First-principles data

At the DFT-PBEsol level, ordered In<sub>0.5</sub>Ga<sub>0.5</sub>As<sub>0.5</sub>P<sub>0.5</sub> (Pmm2) shows an isotropic shear modulus μ (Hill approximation) of 36.44 GPa, a VRH-averaged elastic modulus E of 92.66 GPa, a Poisson's ratio (Voigt–Reuss–Hill average) of 0.271, an empirically estimated Vickers hardness of 5.503 GPa and a longitudinal wave velocity of the polycrystalline aggregate of 4.803 km/s.